At the DFT-r2SCAN level, Ce2CoIn8 (P4/mmm) shows a d ln M/d ln V of 2.11 and a K of 61.2 GPa.

According to r2SCAN + SOC, Li₂PbCeSe₄ (P2/m) has a spin splitting of the valence band of 0.00 meV, a valence-band linear Rashba/Dresselhaus spin-splitting coefficient of 0.00 eV Å, a conduction band spin-splitting energy of 0.00 meV and a spin-splitting parameter α of the conduction band of 0.00 eV Å.

At the r2SCAN+rVV10 level, Cs₂OsBr₂Cl₄ (I4/mmm) shows an ab-plane hole mass of 4.7 m_e and a c-axis hole effective mass of 3.6 m_e.

At the DFT-r2SCAN level, Sr2InSbO6 (C2/m) shows a modulus of elasticity in shear of 63.4 GPa, a Young's modulus E of 167 GPa, a transverse contraction ratio of 0.32, a density of 6.30 g/cm3, a K of 153 GPa and a universal elastic anisotropy index of 0.51. Experiment gives Sr2InSbO6 (cubic, Fm-3m) a density of 6.34 g/cm³.

According to DFT-r2SCAN, Ti₆ZnAl₅ (Cmmm) has a first-neighbor distance r(Al–Al) of 2.78 angstrom, a nearest-neighbour Zn–Al distance of 2.78 angstrom and a first-neighbor distance r(Ti–Ti) of 2.79 angstrom.

According to DFT-r2SCAN, Fe3Co2Pt3 (Immm) has a modulus of elasticity in shear of 67.0 GPa, a Young's modulus E of 182 GPa, a transverse contraction ratio of 0.36, a density of 13.8 g/cm3, a K of 210 GPa and a universal elastic anisotropy index of 1.6.

According to DFT-r2SCAN, Li₄Pd₂TlGe (P4̄m2) has a V_zz(Ge) of 2.27 ×10²¹ V/m², a quadrupole asymmetry parameter for germanium of 0.00, a Ge quadrupolar coupling constant C_Q (absolute value) of 10.8 MHz and a max. NQR freq. (Ge) of 1.80 MHz.

According to DFT-r2SCAN, KHg (P1̄) has an elastic stiffness C45 of 0.2 GPa, an elastic stiffness C46 of 0.9 GPa and an elastic stiffness C56 of -1.7 GPa.

According to DFT-r2SCAN, TiPd5Sb (P4/mmm) has a V_zz(Ti) of -0.17 ×10²¹ V/m², a quadrupole asymmetry parameter for titanium of 0.00, a Ti quadrupolar coupling constant C_Q (absolute value) of 1.04 MHz, a max. NQR freq. (Ti) of 0.222 MHz, a V_zz(Sb) of -1.32 ×10²¹ V/m² and a quadrupole asymmetry parameter for antimony of 0.00.

According to DFT-r2SCAN, Cs2Pu(PO4)2 (P-3m1) has a magnetization M of 0.00 Bohr magnetons per atom.

According to DFT-r2SCAN, Mg₂Pt₂Sn (Immm) has a Bader volume averaged over Mg sites of 6.1 Å³, a Bader volume averaged over Pt sites of 29.4 Å³ and a Bader volume averaged over Sn sites of 22.5 Å³.

According to DFT-r2SCAN, Pd₂Pt₂P (Ccc2) has a maximum ρλ over the transport axes of 24.9 ×10⁻¹⁶ Ω m².

At the DFT-r2SCAN level, RaPa(PO₄)₂ (C2/c) shows a Bader volume averaged over Ra sites of 27.4 Å³, a Bader volume averaged over Pa sites of 16.5 Å³, a Bader volume averaged over P sites of 2.7 Å³ and a Bader volume averaged over O sites of 14.5 Å³.

According to r2SCAN + SOC, Ba₃As₁₄ (P2₁/c) has a r2SCAN gap with SOC of 1.41 eV.

At the DFT-r2SCAN level, Ir2GaAl3 (Pmc21) shows a V_zz(Ga) of -4.24 ×10²¹ V/m², a quadrupole asymmetry parameter for gallium of 0.49, a Ga quadrupolar coupling constant C_Q (absolute value) of 17.5 MHz and a max. NQR freq. (Ga) of 9.10 MHz.

According to DFT-r2SCAN, ScTiIn (Cmcm) has a Bader volume averaged over Sc sites of 13.4 Å³, a Bader volume averaged over Ti sites of 17.5 Å³ and a Bader volume averaged over In sites of 31.7 Å³.